MACE-MPA-0 (machine-learned potential) predicts that Sr4MgO5 [I4/m] has a wavenumber of the lowest-lying optical phonon at the Brillouin zone centre (negative if imaginary) of -210.7 cm^-1.